{"compound": "thermal ALD of Ru on Ru(10-15) from Ru(CH2CHCHCH2)(PhEt), then N2H4", "system": "doses: 10 Pa for 2 s then 100 Pa for 10 s, with 5 s purges, PhEt: ethylbenzene", "method": "a mean-field microkinetic model on rev-vdW-DF2 (worse than guessing on published processes)", "remark": "this model missed its lab check; every site acts as a step edge in the model; the precursor already loosens a ligand as it lands; the model has no sink for the precursor's carbon, so any that stays limits growth; self-limited growth, with solid C favoured", "net growth per cycle (GPC) of Ru at 400 °C [atoms/nm²]": 0.35}